With r2SCAN's harmonic phonons, we obtain for HfSnO4 (Cmmm) a zero-point shift of the gap at a fixed lattice, with r2SCAN's phonons of -369 meV and a shift of the gap at 300 K at a fixed lattice, with r2SCAN's phonons of -425 meV.